DFT results

Calculations on a (111) surface slab of Ni3Fe (roughly 8 Å in thickness, outermost Ni sites occupied by Pd) with AM05 yield a magnetic moment per atom of 1.07 Bohr magnetons per atom.
With rev-vdW-DF2, we obtain for a neutral Te interstitial (Te_i) in ordered W0.5Mo0.5Te2 (P-3m1) (supercell of 36 atoms) a maximum displacement of a host atom from its unrelaxed position of 1.900 angstrom.
With MACE-MPA-0 (machine-learned potential), we obtain for Cs4NaLi3Si2O8 (P1) a mean atomic volume of 17.5 Å³/atom.
Calculations on a neutral N monovacancy (V_N) (site 5 of 6) in Ga2AlN3 (P3m1) (pure-element reservoirs, 36-atom supercell) with PBE yield an E_form of 3.58 eV.
Calculations on chalcopyrite ZnSnSb2 with r²SCAN yield a calculated E_gap of 0.16 eV. Measurements on ZnSnSb2 (I-42d) find a band gap of 0.4 eV (chalcopyrite, 298 K).
With PBEsol, we obtain for neutral Sn on the Pb site (Sn_Pb) in PbSnTe2 (R-3m) (pure-element reservoirs, 28-atom supercell) (remark: doubtful) an E_form of 0.19 eV.
With PBE, we obtain for the (11-20) surface of CrPtTe2 (P-3m1) (8.4 Å film) a N(E) within ~0.2 eV of EF of 0.703 states/eV per atom and a largest local magnetic moment (spin contribution) of 2.909 μ_B.
With PBEsol, we obtain for Cr at the Mo position (Cr_Mo) (4-fold site) in T2-Mo5B2Si (10% Cr-doped) a N(E) within ~0.4 eV of EF of 0.662 states/eV per atom.
Calculations on an ordered Hf0.5Ti0.5O2(110) slab (Pmc21) (t_film = 10.7 Å) with HSE03 yield a calculated E_gap of 4.43 eV. Measurements on Hf0.5Ti0.5O2 (orthorhombic, Pbcn) find an optical gap of 3.42 eV (film, annealed, indirect allowed transition, XPS Hf:Ti 0.38:0.62, optical absorption).
Calculations on HfZrGeSi3N8 (Pm) with PET-MAD-S 1.6 (machine-learned potential) yield a highest Γ-point phonon frequency of the simulation cell of 1010 1/cm.
With PBE, we obtain for Li2HgI4 (P-42m) an orientationally averaged effective hole mass (harmonic average) of 0.744 m_e, a Hill-averaged shear modulus GH of 4.75 GPa, a polycrystalline Young's modulus (Hill) of 12.33 GPa, a C11 of 13.66 GPa, a C12 of 6.80 GPa and a C13 of 9.05 GPa.
With HSE06, we obtain for As at the O position (As_O) in α-NaFeO2 (R-3m) (substitution level 1/14) (remark: not the ground state) a total spin moment per cell of 30 μ_B and a largest local magnetic moment (spin contribution) of 4.045 μ_B.
With r²SCAN, we obtain for Mg2ZnCd5O8 (Cm) a D_calc of 5.734 g/cc, a mean nearest-neighbour distance of 2.039 angstrom, an a-axis lattice constant of 12.16 angstrom, a unit-cell parameter b of 6.937 angstrom, a c-axis lattice parameter of 5.522 angstrom and a lattice angle β of the conventional cell of 90.39 °.
Calculations on a PtNiAl2(100) slab (Pmn21) (t_film = 8.3 Å) with SCAN yield a N(E) within ~0.2 eV of EF of 0.432 states/eV per atom.
Calculations on a Cu2NI(100) slab (C2) (t_film = 9.4 Å) with PBEsol yield a surface energy γ of 0.34 J/m2.
With PBEsol, we obtain for SrEuSi4 (I-4m2) a magnetic moment per atom of 1.14 Bohr magnetons per atom.